hafnium on the indium site with added hydrogen near the interface of a-HfO<sub>2</sub> on a-In<sub>3</sub>GaZn<sub>2</sub>O<sub>8</sub> (3.1 Å into the amorphous In3GaZn2O8 from interface 1) was studied in HSE06 hybrid DFT (remark: one site in one model; not checked against measurements), where its E<sub>bind</sub> (> 0 if bound) relative to interstitial H 6.3 Å into amorphous In<sub>3</sub>GaZn<sub>2</sub>O<sub>8</sub>, E<sub>F</sub> at VBM (a-In<sub>3</sub>GaZn<sub>2</sub>O<sub>8</sub>) equals -0.39 eV, its energy to release H to an interstitial site 6.3 Å into amorphous In<sub>3</sub>GaZn<sub>2</sub>O<sub>8</sub>, Fermi level at mid-gap of amorphous In<sub>3</sub>GaZn<sub>2</sub>O<sub>8</sub> equals -0.39 eV and its binding energy relative to interstitial H 6.3 Å into amorphous In<sub>3</sub>GaZn<sub>2</sub>O<sub>8</sub>, bound positive, Fermi level at the amorphous In<sub>3</sub>GaZn<sub>2</sub>O<sub>8</sub> conduction band edge equals -0.39 eV.